Simulation summary

According to DFT (r2SCAN), ScPd12In3 (P4/mmm, tetragonal) has an interband ε2 (3 eV) of 12 and an interband ε2 (5 eV) of 5.7.

According to DFT (r2SCAN), Ba2CaGa (P4/mmm, tetragonal) has a field gradient Vzz (Ba) of 1.35 ×10²¹ V/m², a field gradient's asymmetry (Ba) of 0.00, a quadrupole coupling size (Ba) of 7.68 MHz, a highest NQR line (Ba) of 3.84 MHz, a field gradient Vzz (Ca) of 1.18 ×10²¹ V/m² and a field gradient's asymmetry (Ca) of 0.00.

According to DFT (r2SCAN), Ti2Ir2In (P4/mbm, tetragonal) has a mean Bader charge (Ti) of 1.52 e, a mean Bader charge (Ir) of -1.61 e and a mean Bader charge (In) of 0.18 e.

According to r2SCAN+rVV10, Rb2PdCl4 (P4/mmm) has a theoretical least direct gap of 1.86 eV.